Computed values

MgNiP2O7 in #14 / r2SCAN+U / elastic constant (C11) 253 GPa / elastic constant (C12) 94.8 GPa / elastic constant (C13) 81.0 GPa / elastic constant (C22) 206 GPa / elastic constant (C23) 78.6 GPa / elastic constant (C33) 192 GPa
CuAu5Zn4 in #123 / DFT (r2SCAN) / reflectance (450 nm) 62 % / reflectance (550 nm) 66 % / reflectance (633 nm) 81 % / reflectance (650 nm) 84 %
RbLiPuBr5 in C2/c / r2SCAN+U / band centre from the valence band top (filled shells, Br 4p) -1.91 eV
La2AtBr5 in #6 / r2SCAN+rVV10 / volume 32.7 Å³/atom
EuGdMg2 in #123 / DFT (r2SCAN) / nearest neighbours (Gd–Mg) 3.33 Å / nearest neighbours (Eu–Mg) 3.48 Å
BaMnH2Cl8 in #12 / r2SCAN+U+rVV10 shifted to the HSE06 gap / theoretical onset above band gap 0.02 eV / onset of direct absorption at 10 per μm 2.69 eV / direct absorption at 589 nm 1.2 per μm / efficiency of an ideal solar cell 0.5 μm thick by direct absorption 18.4 %
Pt6GaSn in #121 / DFT (r2SCAN) / states at the Fermi level 0.50 per eV per atom
Zr2RhPt3Si4 in #115 / DFT (r2SCAN) / mean Bader basin volume (Zr) 14.1 Å³ / mean Bader basin volume (Rh) 16.5 Å³ / mean Bader basin volume (Pt) 23.4 Å³ / mean Bader basin volume (Si) 11.0 Å³
RbSb2S4 in #2 / r2SCAN+rVV10 / formation energy -0.63 eV/atom
FeRhPtZn in #216 / DFT (r2SCAN) / electrons per atom (filled shells, Fe 3d) 6.4 / band centre from the Fermi level (filled shells, Fe 3d) -4.21 eV / electrons per atom (filled shells, Rh 4d) 8.6 / band centre from the Fermi level (filled shells, Rh 4d) -2.92 eV / electrons per atom (filled shells, Pt 5d) 9.2 / band centre from the Fermi level (filled shells, Pt 5d) -4.12 eV
YbBi2O4 in #11 / r2SCAN+rVV10 / site moments (Yb) 0.57 μB
Sc4SbTe4 in C2/m, 121Sb Mössbauer spectrum / r2SCAN+rVV10 / isomer shift against InSb (Sb) 1.50 mm/s / quadrupole coupling (Sb) -0.05 mm/s / field gradient Vzz (Sb) 0.113 ×10²¹ V/m² / field gradient's asymmetry (Sb) 0.22
C11H13ClN2O5S in #2 / r2SCAN+rVV10 shifted to the HSE06 gap / refractive index at 589 nm (at 51° from c) 1.60 / refractive index at 589 nm (at 43° from a) 1.81 / refractive index at 589 nm (at 45° from b) 1.89
Cu5AgAl2 in #55 / DFT (r2SCAN) / nearest neighbours (Cu–Al) 2.54 Å / nearest neighbours (Cu–Cu) 2.55 Å / nearest neighbours (Cu–Ag) 2.64 Å
Na4NiRuO6 in #5 / r2SCAN+U shifted to the HSE06 gap / theoretical onset above band gap 0.01 eV / onset of direct absorption at 10 per μm 2.07 eV / direct absorption at 589 nm 16 per μm / efficiency of an ideal solar cell 0.5 μm thick by direct absorption 21.0 %
Sr3Ni4Sb4 in I-43m / DFT (r2SCAN) / unscreened plasma energy of free electrons 2.67 eV / lowest plasmon 14.03 eV / sunlight absorbed by an opaque piece 52 % / daylight through a 10 nm film 38 % / mean interband ε2 from 800 to 2500 nm 26